| compound | system | theory | electron affinity [eV] |
|---|---|---|---|
| CrSBr | 2D slab | PBE | 5.4 |